Simulation summary

| Crystal | Symmetry | System | Functional | Remark | Result |
|---|---|---|---|---|---|
| polar orthorhombic (Pca21) ZrO2 with Ca on 3.12% of the cation sites and compensating vacancies on 1.56% of the O sites | - | (111) film at +1% biaxial strain, one quasi-random Zr31CaO63 cell, uniform polarization reversal through the tetragonal structure | r2SCAN+rVV10 | not checked against measurements | energy barrier to polarisation reversal, ΔE$_b$ 25.7 meV per formula unit; energy difference between the reversed and initial states at fixed dopant positions 11.3 meV per formula unit; P$_s$ along c (ΔP/2) 46.1 μC/cm²; out-of-plane component of the spontaneous polarization (P$_s$) 26.5 μC/cm² |
| Si$_2$N$_2$O in non-crystalline form | - | one Ne atom, saddle point at the diffusion bottleneck in one simulation cell, ring of 5 Si + 4 N + 1 O, center 1.85 Å from the nearest unperturbed host atom, closest contact d(Ne–O) = 2.19 Å | r2SCAN+rVV10 | a learned potential made the glass | largest harmonic wavenumber of the guest species with the host immobilized 470 cm-1; guest harm. vib. freq. (2nd highest, glass fixed) 300 cm-1 |
| SiO$_2$ on biaxially strained Si$_{0.75}$Ge$_{0.25}$(110) (in-plane lattice constant of Si) | - | Si dangling bond (backed by three Si, a centre of the Pb family) with added H near the interface, 1.0 Å from interface 1 on the Si$_{0.75}$Ge$_{0.25}$ side | HSE06 | one site in one model; shallow levels aren't counted; a lower structure may be missing | equilibrium defect charge state across the full band gap of Si$_{0.75}$Ge$_{0.25}$ 0.00 e |
| amorphous In-Ga-Zn oxide (In:Ga:Zn = 4:1:1) | - | O atom (bonded to 3 In; 3.14 Å from the defect) at interstitial H (charge -1; as a hydroxyl; nearest metals Ga at 2.5 Å, Zn at 2.7 Å, In at 2.7 Å, Zn at 3.1 Å and In at 3.2 Å) | r²SCAN | such values missed their lab check; a learned potential made the glass; it may ionize in a larger cell; metals trap two of the electrons, and in HSE06 such forms are almost never as stable as charge +1 | electric quadrupole coupling constant C_Q of the O-17 nucleus 6.26 MHz; quadrupolar asymmetry parameter η$_Q$ 0.24 |
| aqueous species Bi(OH)(H2O)5²⁺ | - | pentagonal pyramidal, singlet | ωB97M-V/SMD//B3LYP-D4 with no outer waters | - | intrinsic atomic orbital (IAO) charge of the Bi atom 1.82 e; mean IAO partial charge on the H₂O ligands 0.14 e; q$_{IAO}$(OH ligand) -0.52 e; highest IAO charge on any H atom 0.435 e |
| the reaction Mo(C6H6)* → Mo* + C6H6* on Si-terminated tetragonal MoSi2(112) | - | - | optB88-vdW//rev-vdW-DF2 | the same calculation in rev-vdW-DF2 missed its lab check; only an estimate, as no saddle converged | forward activation barrier from the adsorbed reactant 1.90 eV |
| am-InGaZnO$_4$ | - | Ga atom (bonded to 5 O; 3.77 Å from the defect) at an O vacancy (charge +2; the missing O was bonded to 1 Ga and 2 Zn; nearest metals Zn at 2.3 Å, Zn at 3.0 Å, Ga at 3.4 Å, Zn at 3.5 Å and Ga at 3.6 Å) | r²SCAN | such values missed their lab check; a learned potential made the glass; includes a lasting rearrangement of the glass | C_Q(⁷¹Ga) 12.8 MHz; quadrupolar asymmetry parameter η$_Q$ 0.53 |
| atomic F adsorbed on α-quartz SiO2(0001) with 9.7 geminal silanols per nm² | - | adsorbate density 0.70 nm^-2 | r2SCAN+rVV10 | a bond of the surface opens | surface deformation energy 6.12 eV; interaction energy of the deformed adsorbate and surface -7.16 eV; nonlocal dispersion contribution to the adsorption energy -0.07 eV; ZPE change on adsorption 0.07 eV; harmonic wavenumber of the highest-frequency adsorbate mode 852 cm-1 |
| GaN | - | vacancy–H complex (V$_{N}$–H$_{i}$), charge +1, spin 1/2, about Cs symmetry, nucleus: Ga with 4 N at 1.94 to 1.95 Å, 3.12 Å from the atom with the most spin, mean of 2 alike | PBEsol on HSE06 geometries | this charge is never the stable one; the isotropic part lacks core polarization | A$_{iso}$(⁶⁹Ga) 61.6 MHz; dipolar hyperfine coupling T(⁶⁹Ga) (A∥ = A$_{iso}$ + 2T) 2.84 MHz |
| AlN | P6$_3$mc | ordered alloy with Ca substituting for 1 of 8 Al atoms, wurtzite structure, neutral Al7CaN8 cell of symmetry Cm, in shear on (10-10) along [-12-10], other stresses relaxed | r²SCAN | the cell distorts with no load, and only one orientation of that was followed | true shear stress at a shear strain of 1.4% 1.33 GPa; true shear stress at a shear strain of 3.5% 3.28 GPa; true shear stress at a shear strain of 7% 6.24 GPa; true shear stress at a shear strain of 10.5% 8.66 GPa; true shear stress at a shear strain of 14% 10.4 GPa; true shear stress at a shear strain of 17.5% 11.6 GPa |
| gaseous Mo(EtCp)H2⁺ | - | triplet, rearranged, cation of: (ethylcyclopentadienyl)dihydridomolybdenum | PBE0-D3(BJ)//ωB97X-D3(BJ) | - | ΔE$_{elec}$(singlet − triplet) 0.32 eV; ΔE$_{el}$(triplet → quintet) 0.29 eV |
| HF-induced splitting of Si(GeH$_3$)(OH)$_2$-GeH$_3$ (SiGe model cluster) at its Si–Ge bond under aqueous conditions | - | 3 additional explicit H₂O, etchant at 1 mol L⁻¹, associative reaction path | PBE0-D3(BJ)/SMD//B3LYP-D4 | this method missed its lab check; in ωB97M-V/SMD it lies below a neighboring minimum, so is no barrier from that side | Gibbs free energy of TS3 (H transfer) relative to the separated reactants at 25 °C 35.1 kJ/mol |